a 4-atom Fe cluster on a free monolayer of MoS2, with one top S in 16 missing, lowest form found, unreacted with the surface | rev-vdW-DF2 (remark: the same calculation in r2SCAN+rVV10 missed its lab check; each separated part has a vacancy of its own; rests on an intact structure that is metastable against reacting with the surface) | binding energy per atom against isolated adatoms (positive if bound) -0.16 eV | energy to detach one atom as an isolated adatom -0.01 eV | energy to split into adsorbed clusters of 2 and 2 atoms 0.56 eV